Computed values

crystal	system	functional	remark	share of the carriers on layer 1 from the bottom with 3×10¹³ holes per cm²	share of the carriers on layer 2 from the bottom with 3×10¹³ holes per cm²	share of the carriers on layer 3 from the bottom with 3×10¹³ holes per cm²	share of the carriers on layer 4 from the bottom with 3×10¹³ holes per cm²	share of the carriers on layer 1 from the bottom with 1×10¹³ holes per cm²	share of the carriers on layer 2 from the bottom with 1×10¹³ holes per cm²
4-layer stack of H-MoTe2 in AbA BcB CaC AbA stacking	sites lettered from the bottom, anions in capitals, doped by two symmetric gates, carriers at 300 K, atoms held fixed	rev-vdW-DF2	not checked against measurements	0.17	0.18	0.24	0.41	0.05	0.15